r2SCAN predicts that the Mn_Al–Ti_Al defect pair in Al (Fm-3m, cubic) (108-site supercell, pair separation 4.91 Å, ideal site separation 4.88 Å, 2 common host neighbors, antiparallel spins) has a shortest Ti-Al distance of 2.80 Å and a displacement of Ti off the lattice site of 0.01 Å.